According to r²SCAN+U, CrTi(PO4)3 (P1) has an electron mass (along c) of 3.5 m_e, an electron mass (along [1−10]) of 5.9 m_e and an electron mass (at 2° from [11−1]) of 30 m_e.